Crystal, Symmetry, System, Functional, Remark, Result
orthorhombic Ti₄V₃MoN₄, "Pmm2, No. 25", "+3% (010) biaxial strain, out-of-plane dimension fixed", PET-MAD-S 1.6 (machine-learned potential), -, strain energy E_s 31.01 meV/atom; average in-plane stress (σ_xx + σ_yy)/2 (tensile > 0) 13.27 GPa
HfTiO4, Pc, -0.5% biaxial strain in the (001) plane, PET-OMat-S (machine-learned potential), -, strain energy E_s 0.518 meV/atom; average in-plane stress (σ_xx + σ_yy)/2 (tensile > 0) -1.548 GPa
W3Mo5N8, C2/m, "+2% uniaxial strain along [001], other dimensions held", PET-OMat-S (machine-learned potential), -, strain energy E_s 6.824 meV/atom; uniaxial stress σ (positive in tension) 10.31 GPa
MgZnSe2, P3m1, +0.8% biaxial strain in the (0001) plane, PET-MAD-S 1.6 (machine-learned potential), -, strain energy E_s 0.961 meV/atom; average in-plane stress (σ_xx + σ_yy)/2 (tensile > 0) 0.774 GPa
monoclinic CoAuSe₄, "P2₁/c, No. 14", +2% (001) biaxial strain, PET-MAD-S 1.6 (machine-learned potential), -, strain energy E_s 6.915 meV/atom; average in-plane stress (σ_xx + σ_yy)/2 (tensile > 0) 2.748 GPa
CoAuAl3, P3m1, -1% uniaxial strain along [0001], MACE-MPA-0 (machine-learned potential), -, strain energy E_s 1.072 meV/atom; uniaxial stress σ (positive in tension) -2.275 GPa
orthorhombic ordered Ba₀.₅Sr₀.₅ZrO₃, "Amm2, No. 38", +1.6% (100) biaxial strain, rigid-ion Morse (force field), doubtful, strain energy E_s 9.521 meV/atom; average in-plane stress (σ_xx + σ_yy)/2 (tensile > 0) 6.244 GPa
monoclinic TiPt₂CoSi₄, "Pm, No. 6", -1.5% uniaxial deformation along [010], MACE-MPA-0 (machine-learned potential), -, strain energy E_s 0.788 meV/atom; uniaxial stress σ (positive in tension) -1.156 GPa
orthorhombic MnFeNi₂, "Pmmm, No. 47", -1.5% (010) biaxial strain, MACE-MPA-0 (machine-learned potential), -, strain energy E_s 3.689 meV/atom; average in-plane stress (σ_xx + σ_yy)/2 (tensile > 0) -3.523 GPa
trigonal B₂AsSb, "P3m1, No. 156", "-2.4% (0001) biaxial strain, out-of-plane dimension fixed", PW91, -, strain energy E_s 17.94 meV/atom; average in-plane stress (σ_xx + σ_yy)/2 (tensile > 0) -7.615 GPa
trigonal ordered Ge₀.₂₅Si₀.₇₅O₂, "P3, No. 143", -0.5% (0001) biaxial strain, rigid-ion Morse (force field), -, strain energy E_s 0.373 meV/atom; average in-plane stress (σ_xx + σ_yy)/2 (tensile > 0) -0.692 GPa
cubic LaRu₄P₁₂, "Im3̄, No. 204", +0.5% uniaxial deformation along [001], PET-MAD-S 1.6 (machine-learned potential), -, strain energy E_s 0.319 meV/atom; uniaxial stress σ (positive in tension) 1.292 GPa
monoclinic HfCl₄, "P2/c, No. 13", +0.5% uniaxial deformation along [001], PBE+D3(BJ), -, strain energy E_s -0.038 meV/atom; uniaxial stress σ (positive in tension) 0.174 GPa
3C-SiC, F-43m, "+3% biaxial strain in the (110) plane, other dimensions held", PET-OMat-S (machine-learned potential), -, strain energy E_s 30.54 meV/atom; average in-plane stress (σ_xx + σ_yy)/2 (tensile > 0) 14.55 GPa
monoclinic ScCu₂InO₄, "C2/m, No. 12", "+3% (010) biaxial strain, out-of-plane dimension fixed", DFT-r2SCAN, -, strain energy E_s 25.87 meV/atom; average in-plane stress (σ_xx + σ_yy)/2 (tensile > 0) 10.04 GPa
PbSnSTe, R3m, +1.2% biaxial strain in the (11-20) plane, PET-OMat-S (machine-learned potential), -, strain energy E_s 1.360 meV/atom; average in-plane stress (σ_xx + σ_yy)/2 (tensile > 0) 0.586 GPa